DFT results

When the initial uptake of (cyclopentadienyl)tris(dimethylamido)hafnium with no inhibitor on Si(100)-(2×1), with one NH2 and one H on each dimer, and every NH2 on the same side of the row versus amorphous SiO2 with 4.1 OH per nm² (precursor partial pressure 10 Pa) is calculated with transition-state theory on rev-vdW-DF2//r2SCAN+rVV10 (no better than guessing on published processes) (remark: this method missed its lab check on sticking probabilities; first steps on ideal surfaces, not a film's selectivity; one patch of a glass that a learned potential made; the slab has a lower form; this approach missed its lab check on selectivity), the log10 of the uptake rate on nitrided Si over that on SiO2 (150 °C) is -7.9, the log10 of the uptake rate on nitrided Si over that on SiO2 (250 °C) is -8.1 and the log10 of the uptake rate on nitrided Si over that on SiO2 (350 °C) is -8.2.